Relaxed structures from a DFT study of the etch step CCl4(g) → CCl3 (on 2 Mg) + Cl (on 2 Mg), where the CCl3 is held only through its Cl, with no bond from its C to the surface (CCl4 breaking its C-Cl bond) on bare MgO(100)

They can include metastable forms, forms that only their symmetry keeps from distorting, and reference structures, such as a clean host or a free molecule. Many lattices were held, and may come from another functional. Learned potentials proposed many of the starting structures, and made any amorphous part.

A slab (1 C, 4 Cl, 48 Mg and 48 O atoms), relaxed in r2SCAN+rVV10 with the first 32 atoms held:
101
Lattice="11.8655 0 0 0 11.8655 0 0 0 22.5" pbc="T T F"
O 1.464 1.476 6
O 4.431 1.476 6
O 7.397 1.476 6
O 10.364 1.476 6
Mg 2.948 2.96 6.04
Mg 5.915 2.96 6.04
Mg 8.881 2.96 6.04
Mg 11.847 2.96 6.04
O 1.464 4.442 6
O 4.431 4.442 6
O 7.397 4.442 6
O 10.364 4.442 6
Mg 2.948 5.926 6.04
Mg 5.915 5.926 6.04
Mg 8.881 5.926 6.04
Mg 11.847 5.926 6.04
O 1.464 7.408 6
O 4.431 7.408 6
O 7.397 7.408 6
O 10.364 7.408 6
Mg 2.948 8.892 6.04
Mg 5.915 8.892 6.04
Mg 8.881 8.892 6.04
Mg 11.847 8.892 6.04
O 1.464 10.375 6
O 4.431 10.375 6
O 7.397 10.375 6
O 10.364 10.375 6
Mg 2.948 11.859 6.04
Mg 5.915 11.859 6.04
Mg 8.881 11.859 6.04
Mg 11.847 11.859 6.04
Mg 1.465 1.477 8.114
Mg 4.43 1.474 8.115
Mg 7.397 1.477 8.115
Mg 10.365 1.474 8.115
O 2.951 2.961 8.113
O 5.913 2.958 8.117
O 8.881 2.958 8.116
O 11.844 2.961 8.113
Mg 1.464 4.442 8.114
Mg 4.431 4.443 8.115
Mg 7.397 4.442 8.115
Mg 10.364 4.443 8.115
O 2.947 5.926 8.116
O 5.914 5.925 8.115
O 8.88 5.925 8.115
O 11.848 5.926 8.116
Mg 1.465 7.411 8.116
Mg 4.431 7.409 8.115
Mg 7.398 7.41 8.114
Mg 10.364 7.409 8.115
O 2.949 8.89 8.113
O 5.915 8.891 8.114
O 8.88 8.891 8.114
O 11.846 8.89 8.113
Mg 1.465 10.376 8.113
Mg 4.43 10.376 8.115
Mg 7.397 10.373 8.114
Mg 10.365 10.376 8.115
O 2.951 11.86 8.113
O 5.915 11.859 8.115
O 8.88 11.859 8.115
O 11.844 11.859 8.113
O 1.465 1.485 10.209
O 4.432 1.475 10.244
O 7.397 1.475 10.232
O 10.362 1.475 10.244
Mg 2.944 2.959 10.185
Mg 5.916 2.96 10.189
Mg 8.879 2.96 10.189
Mg 11.851 2.959 10.185
O 1.464 4.445 10.231
O 4.431 4.441 10.232
O 7.397 4.443 10.232
O 10.364 4.441 10.231
Mg 2.949 5.926 10.188
Mg 5.913 5.926 10.188
Mg 8.881 5.926 10.189
Mg 11.845 5.925 10.188
O 1.464 7.41 10.239
O 4.43 7.408 10.232
O 7.397 7.408 10.231
O 10.364 7.408 10.232
Mg 2.947 8.895 10.187
Mg 5.915 8.892 10.187
Mg 8.88 8.892 10.187
Mg 11.847 8.896 10.188
O 1.465 10.377 10.21
O 4.434 10.372 10.225
O 7.398 10.375 10.231
O 10.36 10.372 10.225
Mg 2.943 11.857 10.193
Mg 5.914 11.855 10.186
Mg 8.881 11.855 10.186
Mg 11.851 11.856 10.194
Cl 0.012 0.107 13.061
Cl 2.923 0.117 13.056
Cl 1.478 9.486 13.413
C 1.471 11.223 13.751
Cl 1.474 11.484 15.499

A slab (1 C, 4 Cl, 48 Mg and 48 O atoms), relaxed in r2SCAN+rVV10 with the first 32 atoms held:
101
Lattice="11.8655 0 0 0 11.8655 0 0 0 22.5" pbc="T T F"
O 1.464 1.476 6
O 4.431 1.476 6
O 7.397 1.476 6
O 10.364 1.476 6
Mg 2.948 2.96 6.04
Mg 5.915 2.96 6.04
Mg 8.881 2.96 6.04
Mg 11.847 2.96 6.04
O 1.464 4.442 6
O 4.431 4.442 6
O 7.397 4.442 6
O 10.364 4.442 6
Mg 2.948 5.926 6.04
Mg 5.915 5.926 6.04
Mg 8.881 5.926 6.04
Mg 11.847 5.926 6.04
O 1.464 7.408 6
O 4.431 7.408 6
O 7.397 7.408 6
O 10.364 7.408 6
Mg 2.948 8.892 6.04
Mg 5.915 8.892 6.04
Mg 8.881 8.892 6.04
Mg 11.847 8.892 6.04
O 1.464 10.375 6
O 4.431 10.375 6
O 7.397 10.375 6
O 10.364 10.375 6
Mg 2.948 11.859 6.04
Mg 5.915 11.859 6.04
Mg 8.881 11.859 6.04
Mg 11.847 11.859 6.04
Mg 1.451 1.466 8.126
Mg 4.431 1.474 8.103
Mg 7.404 1.476 8.113
Mg 10.371 1.466 8.125
O 2.953 2.956 8.117
O 5.91 2.956 8.117
O 8.877 2.962 8.112
O 11.85 2.961 8.115
Mg 1.46 4.442 8.112
Mg 4.431 4.446 8.113
Mg 7.401 4.444 8.112
Mg 10.364 4.442 8.114
O 2.949 5.923 8.115
O 5.913 5.924 8.115
O 8.879 5.925 8.114
O 11.848 5.925 8.113
Mg 1.462 7.413 8.115
Mg 4.43 7.409 8.112
Mg 7.399 7.41 8.113
Mg 10.365 7.411 8.116
O 2.952 8.889 8.112
O 5.913 8.892 8.114
O 8.877 8.888 8.11
O 11.847 8.888 8.114
Mg 1.452 10.377 8.122
Mg 4.43 10.372 8.112
Mg 7.404 10.372 8.112
Mg 10.371 10.383 8.114
O 2.955 11.863 8.116
O 5.911 11.861 8.116
O 8.874 11.859 8.112
O 11.849 11.858 8.124
O 1.482 1.482 10.242
O 7.391 1.475 10.232
O 10.352 1.488 10.209
Mg 2.933 2.975 10.172
Mg 5.932 2.971 10.18
Mg 8.885 2.957 10.185
Mg 11.84 2.953 10.189
O 1.464 4.445 10.232
O 4.431 4.437 10.237
O 7.397 4.444 10.23
O 10.364 4.445 10.23
Mg 2.945 5.929 10.186
Mg 5.915 5.929 10.187
Mg 8.885 5.926 10.187
Mg 11.843 5.928 10.187
O 1.466 7.404 10.232
O 4.431 7.408 10.232
O 7.395 7.406 10.23
O 10.363 7.405 10.23
Mg 2.944 8.888 10.183
Mg 5.917 8.889 10.186
Mg 8.879 8.888 10.187
Mg 11.848 8.898 10.203
O 1.48 10.36 10.21
O 4.435 10.378 10.234
O 7.395 10.372 10.228
O 10.341 10.356 10.189
Mg 2.927 11.832 10.17
Mg 5.935 11.839 10.176
Mg 8.892 11.86 10.198
O 4.444 1.477 10.265
Mg 11.837 11.849 10.328
Cl 3.757 1.315 12.794
Cl 11.374 11.417 12.863
C 2.749 1.185 14.146
Cl 1.718 11.792 14.249
Cl 2.489 2.568 15.081

A slab (1 C, 4 Cl, 48 Mg and 48 O atoms), relaxed in r2SCAN+rVV10 with the first 32 atoms held:
101
Lattice="11.8655 0 0 0 11.8655 0 0 0 22.5" pbc="T T F"
O 1.464 1.476 6
O 4.431 1.476 6
O 7.397 1.476 6
O 10.364 1.476 6
Mg 2.948 2.96 6.04
Mg 5.915 2.96 6.04
Mg 8.881 2.96 6.04
Mg 11.847 2.96 6.04
O 1.464 4.442 6
O 4.431 4.442 6
O 7.397 4.442 6
O 10.364 4.442 6
Mg 2.948 5.926 6.04
Mg 5.915 5.926 6.04
Mg 8.881 5.926 6.04
Mg 11.847 5.926 6.04
O 1.464 7.408 6
O 4.431 7.408 6
O 7.397 7.408 6
O 10.364 7.408 6
Mg 2.948 8.892 6.04
Mg 5.915 8.892 6.04
Mg 8.881 8.892 6.04
Mg 11.847 8.892 6.04
O 1.464 10.375 6
O 4.431 10.375 6
O 7.397 10.375 6
O 10.364 10.375 6
Mg 2.948 11.859 6.04
Mg 5.915 11.859 6.04
Mg 8.881 11.859 6.04
Mg 11.847 11.859 6.04
Mg 1.465 1.478 8.114
Mg 4.431 1.475 8.115
Mg 7.398 1.476 8.113
Mg 10.364 1.475 8.116
O 2.951 2.96 8.115
O 5.914 2.959 8.115
O 8.881 2.959 8.115
O 11.845 2.96 8.114
Mg 1.465 4.44 8.116
Mg 4.431 4.441 8.116
Mg 7.398 4.442 8.114
Mg 10.365 4.442 8.116
O 2.949 5.926 8.117
O 5.913 5.924 8.118
O 8.882 5.924 8.117
O 11.847 5.926 8.116
Mg 1.464 7.409 8.117
Mg 4.431 7.408 8.117
Mg 7.398 7.408 8.116
Mg 10.364 7.407 8.117
O 2.948 8.892 8.116
O 5.913 8.891 8.116
O 8.881 8.891 8.116
O 11.847 8.891 8.117
Mg 1.464 10.374 8.116
Mg 4.43 10.376 8.116
Mg 7.397 10.373 8.114
Mg 10.364 10.375 8.116
O 2.948 11.855 8.115
O 5.915 11.856 8.114
O 8.88 11.857 8.115
O 11.846 11.856 8.114
O 1.465 1.475 10.209
O 4.436 1.473 10.222
O 7.398 1.474 10.23
O 10.361 1.474 10.23
Mg 2.943 2.954 10.196
Mg 5.916 2.955 10.186
Mg 8.879 2.956 10.186
Mg 11.853 2.958 10.196
O 1.464 4.447 10.222
O 4.432 4.44 10.245
O 7.397 4.441 10.231
O 10.364 4.439 10.241
Mg 2.947 5.923 10.189
Mg 5.915 5.924 10.192
Mg 8.882 5.925 10.192
Mg 11.848 5.923 10.19
O 1.464 7.41 10.235
O 4.431 7.407 10.233
O 7.397 7.407 10.232
O 10.363 7.407 10.234
Mg 2.946 8.891 10.189
Mg 5.915 8.891 10.19
Mg 8.88 8.892 10.19
Mg 11.847 8.892 10.192
O 1.465 10.374 10.239
O 4.429 10.374 10.235
O 7.397 10.374 10.23
O 10.363 10.374 10.233
Mg 2.951 11.863 10.19
Mg 5.914 11.857 10.187
Mg 8.882 11.857 10.189
Mg 11.846 11.86 10.187
Cl 3.027 2.935 13.065
Cl 1.932 0.241 13.218
Cl 0.152 2.536 13.219
C 1.735 1.923 13.747
Cl 1.82 1.993 15.51

A slab (1 C, 4 Cl, 48 Mg and 48 O atoms), relaxed in r2SCAN+rVV10 with the first 32 atoms held:
101
Lattice="11.8655 0 0 0 11.8655 0 0 0 22.5" pbc="T T F"
O 1.464 1.476 6
O 4.431 1.476 6
O 7.397 1.476 6
O 10.364 1.476 6
Mg 2.948 2.96 6.04
Mg 5.915 2.96 6.04
Mg 8.881 2.96 6.04
Mg 11.847 2.96 6.04
O 1.464 4.442 6
O 4.431 4.442 6
O 7.397 4.442 6
O 10.364 4.442 6
Mg 2.948 5.926 6.04
Mg 5.915 5.926 6.04
Mg 8.881 5.926 6.04
Mg 11.847 5.926 6.04
O 1.464 7.408 6
O 4.431 7.408 6
O 7.397 7.408 6
O 10.364 7.408 6
Mg 2.948 8.892 6.04
Mg 5.915 8.892 6.04
Mg 8.881 8.892 6.04
Mg 11.847 8.892 6.04
O 1.464 10.375 6
O 4.431 10.375 6
O 7.397 10.375 6
O 10.364 10.375 6
Mg 2.948 11.859 6.04
Mg 5.915 11.859 6.04
Mg 8.881 11.859 6.04
Mg 11.847 11.859 6.04
Mg 1.462 1.477 8.127
Mg 4.429 1.477 8.119
Mg 7.398 1.477 8.115
Mg 10.367 1.474 8.121
O 2.953 2.959 8.112
O 5.915 2.959 8.114
O 8.88 2.959 8.114
O 11.842 2.959 8.112
Mg 1.465 4.439 8.113
Mg 4.431 4.44 8.116
Mg 7.398 4.44 8.114
Mg 10.364 4.44 8.116
O 2.951 5.931 8.112
O 5.916 5.924 8.114
O 8.88 5.924 8.114
O 11.845 5.93 8.112
Mg 1.464 7.409 8.121
Mg 4.436 7.402 8.113
Mg 7.398 7.408 8.116
Mg 10.36 7.404 8.113
O 2.941 8.898 8.123
O 5.911 8.891 8.115
O 8.881 8.89 8.114
O 11.853 8.896 8.121
Mg 1.459 10.385 8.055
Mg 4.429 10.379 8.125
Mg 7.398 10.375 8.114
Mg 10.367 10.38 8.126
O 2.943 11.848 8.124
O 5.913 11.856 8.115
O 8.879 11.857 8.114
O 11.852 11.85 8.126
Mg 2.97 0.021 10.235
O 1.468 1.479 10.203
O 4.439 1.477 10.228
O 7.397 1.473 10.228
O 10.353 1.478 10.229
Mg 2.94 2.961 10.201
Mg 5.916 2.956 10.189
Mg 8.879 2.956 10.189
Mg 11.854 2.961 10.201
O 4.435 4.441 10.235
O 7.398 4.441 10.23
O 10.36 4.442 10.234
O 1.465 4.452 10.198
Mg 2.946 5.915 10.187
Mg 5.916 5.92 10.19
Mg 8.881 5.922 10.19
Mg 11.85 5.916 10.187
O 1.465 7.41 10.234
O 4.438 7.399 10.228
O 7.398 7.407 10.23
O 10.359 7.4 10.228
Mg 2.986 8.85 10.203
Mg 5.922 8.891 10.191
Mg 8.876 8.892 10.189
Mg 11.812 8.856 10.208
O 1.482 10.324 10.16
O 4.425 10.369 10.235
O 7.397 10.374 10.228
O 10.365 10.366 10.222
Mg 5.917 11.858 10.192
Mg 8.879 11.857 10.19
Mg 11.821 0.021 10.268
Cl 1.234 10.939 12.445
Cl 2.878 3.356 13.113
Cl 11.82 3.381 13.067
C 1.4 2.895 13.844
Cl 1.373 1.463 14.736
